DFT results

| compound | space group | system | theory | remark | ionization energy [eV] |
|---|---|---|---|---|---|
| CsKPdH₄(100) surface | #119 | film thickness 12.1 Å | DFT (PBEsol) | - | 4.46 |
| MgCd₂Se₂Te(112̄0) surface | #156 | film thickness 4.4 Å | hybrid DFT (HSE06) | - | 6.37 |
| TlCdCrCl₆(112̄0) surface | #149 | film thickness 9.7 Å | hybrid DFT (HSE06) | - | 8.02 |
| Si2Se | Cmcm | sheet, 2 layers | rVV10 | - | 4.73 |
| HfSn₂S₄Se₂ | #12 | atomically thin sheet, 3L | HSE06+D3(BJ) | - | 6.63 |
| Ag₂Cr₂SiS₆(010) surface | #12 | film thickness 10.2 Å | hybrid DFT (HSE06) | not the ground state | 5.89 |
| Pb₄SnSe₂Te₃(010) surface | #12 | film thickness 8.9 Å | DFT (PBEsol) | - | 4.68 |
| RbSbF3Br | P-1 | (010) surface, 13.6 Å film | hybrid DFT (HSE06) | - | 6.58 |
| RuBiSb(010) surface | #14 | film thickness 13.6 Å | SCAN+rVV10 | - | 4.65 |
| HgBr₂ | #164 | atomically thin sheet, 4L | r2SCAN+D3(BJ) | - | 7.24 |
| YBiV₂O₈(100) surface | #119 | film thickness 7.2 Å | DFT (r2SCAN) | - | 7.49 |
| BiNbO₄(010) surface | #15 | film thickness 5.6 Å | HISS+SOC | - | 9.16 |